Simulation summary

At the r2SCAN level, a (210)-oriented surface of Nb6OsPt in No. 200 shows a WF of 4.11 eV.
At the r2SCAN+rVV10 level, a (131)-oriented surface of Y6GaTe3S2 in No. 12 shows a WF of 3.11 eV.
According to r2SCAN, MgZn2S3 in Fdd2 has a D_calc of 3.38 g/cm3, a decomposition energy ΔEd (compound minus competing phases) of 21 meV per atom and an atomisation energy per atom of 3.45 eV/atom.
According to the study of a defect (r2SCAN, against HSE06's band edges), a titanium-on-gallium substitution (Ti_Ga) in gallium orthotantalate (GaTaO4) in No. 30 has a ΔHf of the defect at EF = E_VBM + Eg/2 in its most favorable growth limit of -0.91 eV.